Calculated properties

An oxygen vacancy defect complexed with a calcium dopant on a hafnium site in monoclinic hafnium oxide in P2_1/c, No. 14 (charge -1, spin 1/2, on the O site with 3 Hf at a mean 2.08 Å, about C1 symmetry, nucleus: Hf with 6 O at 2.03 to 2.22 Å, with the most spin) was studied in r²SCAN on HSE06 geometries (remark: hardly checked against measurements for such a metal; the orbital term is left out, and may be large; the isotropic part lacks core polarization), where its isotropic hyperfine coupling constant of ¹⁷⁷Hf equals 213 MHz and its dipolar ¹⁷⁷Hf hyperfine coupling constant T (A∥ = a_iso + 2T) equals 14.2 MHz.